Simulation summary

the reaction Al(N(CH3)2)(acac)* → Al(N(CH3)2)* + acac* on Al/Co-terminated CoAl(110), acac: acetylacetonate
functional: optB88-vdW//rev-vdW-DF2
remark: this method puts whole depositions too far uphill
reaction energy (each species adsorbed separately): 0.89 eV

O on N's site in a stack of amorphous HfO2 and amorphous SiO2 between TiN(001) electrodes with 1.7 more O per nm², 4.2 Å inside the electrode from interface 1 (with the amorphous HfO2), at a site bonded to 6 Ti, 8.6×10¹³ per cm²
functional: LAK
remark: one site in one model; only its sign was checked against measurements
shift of the electron barrier (positive if the effective work function rises): 0.00 eV

lone aluminum adatom on suspended monolayer 1H-WS2 with one W and three of its coordinating S atoms missing, cut from the upper surface, adatom binding site reached from the lower side
functional: r2SCAN+rVV10
remark: this method missed its lab check
height above the sheet's mid-plane: -2.14 Å

the gas-phase dissociative electron attachment e⁻ + SiCl2(SMe2) → SiCl(SMe2) + Cl⁻
functional: B2GP-PLYP-D3(BJ)//ωB97X-D3(BJ)
remark: not checked against measurements
thermochemical threshold energy at 0 K: 0.74 eV

nitrogen-on-oxygen substitutional defect in InGaZnO4 (amorphous), O site with d(O–Ga) = 1.83 Å and d(O–In) = 2.11, 2.18, 2.27 Å in the defect-free cell
functional: HSE06 (relaxed in HSE06)
remark: a learned potential made the glass; not checked against measurements, and a related check on crystals missed; one site in one model
transition level below conduction band (+1/0): 0.62 eV
transition level below conduction band (0/-1): 1.26 eV
transition level above valence band (+1/-1): 1.58 eV
transition level above valence band (+1/0): 1.90 eV
transition level above valence band (0/-1): 1.26 eV

ScAl7N8 in Cm, La on Sc's site, an ordered alloy, in the growth that favours it most, with chemical potentials relative to the elements of -0.42 eV for La and -1.7 eV for Sc
functional: r2SCAN with HSE06 band edges + a polaron self-interaction correction
remark: the host itself is unstable; the chemical potentials are unsure; not checked against measurements
formation energy with Fermi level at valence band top (charge +1): 1.01 eV

reaction MoCl* + H* → Mo* + HCl* on Mo/Si-terminated tetragonal MoSi2(110)
functional: rev-vdW-DF2
Mo-Cl distance in the transition state (breaking bond): 4.75 Å
Cl-H distance in the transition state (forming bond): 1.33 Å
magnitude of the transition state's imaginary frequency (rigid slab): 36 cm-1
net Bader charge on the adsorbate in the transition state: -0.18 e
zero-point correction to the forward barrier: 0.03 eV

4H-silicon carbide, P substitutional on Si adjacent to a N substitutional on C, ground-state configuration in each charge state
functional: HSE
remark: the pair may not be bound; not checked against measurements
transition level above valence band (+2/0): 2.05 eV
pressure coefficient of the transition level's height above the valence band (+2/0): 16 meV/GPa
pressure coefficient of the transition level's depth below the conduction band (+2/0): -14 meV/GPa